PBE gives SrNiSi2O6 [C2/c, no. 15] an E_form of -2.45 eV atom⁻¹.
LAK predicts that Ba2TeO5 [C2/c, no. 15] (remark: doubtful: it includes the strain energy of another functional's geometry) has an E_form of -2.32 eV atom⁻¹.
MACE-MPA-0 (machine-learned potential) predicts that FeCo3B4 [Cm, no. 8] has an E_form of -0.34 eV atom⁻¹.
MACE-MPA-0 (machine-learned potential) predicts that MoOsSe2Te2 [P2/m] has an E_form of -0.09 eV atom⁻¹.
r2SCAN predicts that PZT 50/50 [P4/mmm, no. 123] (input structure: Cmmm, No. 65) has an E_form of -2.58 eV atom⁻¹.
r2SCAN gives PbSnO3 [P4mm] an E_form of -1.66 eV atom⁻¹.
PBE predicts that CrCoSi6P6 [P21] has an E_form of -0.22 eV atom⁻¹.
revTPSS predicts that In3P2As [P3m1, no. 156] has an E_form of -0.16 eV atom⁻¹.
PET-OMAD-S (machine-learned potential) gives YScGaN3 [Cm, no. 8] an E_form of -1.30 eV atom⁻¹.
r2SCAN gives ordered W0.5Mo0.5O3 [P4cc, no. 103] (remark: doubtful: it includes the strain energy of another functional's geometry) an E_form of -2.18 eV atom⁻¹.
PBEsol predicts that gallium(III) phosphide [P63/mmc, no. 194] has an E_form of -0.02 eV atom⁻¹. As measured, GaP (F-43m) has a formation enthalpy of -101 kJ/mol, or -0.523 eV/atom.
PET-OMat-S (machine-learned potential) gives Al3P3As8 [P-6, no. 174] an E_form of 0.10 eV atom⁻¹.